crystal; system; method; remark; energy of formation from H2(g) [eV]
H(ads) on Ru(0001) precovered with acac (C5H7O2) at 2.5 ligands/nm²; 1.59 nm² cell, acac: acetylacetonate; optB88-vdW//rev-vdW-DF2; the same calculation in rev-vdW-DF2 missed its lab check on clean surfaces; -0.58